Simulation summary

HSE06 predicts that tetragonal Ba₂IrO₄ [I4/mmm] (remark: doubtful: it includes the strain energy of another functional's geometry) has a formation energy per atom of -1.95 eV atom⁻¹.
MACE-MPA-0 (machine-learned potential) gives Fe4PdPtNi10 [P2/m] a formation energy per atom of -0.10 eV atom⁻¹.